First-principles data

According to r2SCAN+rVV10, a surface Co atom (bonded to 9 Co, and to Zr of the adsorbate; 0.2 Å below the adsorbate-free surface's top heavy atom) beside intact adsorbed ZrCl4 on bare Co(0001) surface (coverage 1.19 per nm²) has a shortest bond length Co-Co of 2.29 Å, a longest bond length Co-Co of 2.51 Å and a bond length Co-Zr (to the adsorbate) of 2.28 Å.